Simulation summary

| Crystal | Space group | Method | Color coordinate L* | CIELAB a* | CIE 1976 b* coordinate | C* |
|---|---|---|---|---|---|---|
| monoclinic La6PtSe2S3 | C2/m | r²SCAN+rVV10 | 51 | 29 | 5 | 29 |
| hexagonal LaFe2Al3 intermetallic | P6/mmm | r²SCAN | 78 | -2 | 4 | 5 |
| trigonal Mg2Ag9Al4 intermetallic | P-3m1 | r²SCAN | 83 | -1 | -2 | 3 |
| monoclinic ScZr5C6 (scandium zirconium carbide) | C2/m | r²SCAN | 72 | 1 | 8 | 8 |
| orthorhombic La5PtZn2 intermetallic | Pbam | r²SCAN | 84 | -3 | 6 | 6 |
| tetragonal BaRhAuP (barium rhodium gold phosphide) | P4/nmm | r²SCAN | 71 | -4 | 9 | 10 |
| Ca4Pt2Cu | R-3m | r²SCAN | 80 | -4 | 7 | 8 |
| tetragonal Au2InTe4 (gold indium telluride) | I4_1/amd | r²SCAN+rVV10 | 75 | -4 | 8 | 9 |
| Ca19Ag8N7 | Fm-3m | r²SCAN | 73 | 4 | 14 | 14 |
| orthorhombic HfCrFe intermetallic | Imma | r²SCAN | 81 | 0.00 | 2 | 2 |
| tetragonal La2Au3Al4Si (lanthanum gold aluminum silicide) | P-4m2 | r²SCAN | 78 | -2 | 0.00 | 2 |
| orthorhombic Sc3SeS2 | Immm | r²SCAN | 80 | -2 | 48 | 48 |
| cubic ZrNbAl4 intermetallic | F-43m | r²SCAN | 77 | 2 | 0.00 | 2 |
| orthorhombic La4CuAu3 intermetallic | Pmm2 | r²SCAN | 81 | 0.00 | 18 | 18 |
| tetragonal ZrNi4B4 (zirconium nickel boride) | P4_2/nmc | r²SCAN | 79 | -1 | 14 | 14 |
| orthorhombic ThCoGe (thorium cobalt germanide) | Cmcm | r²SCAN | 73 | -1 | 0.00 | 1 |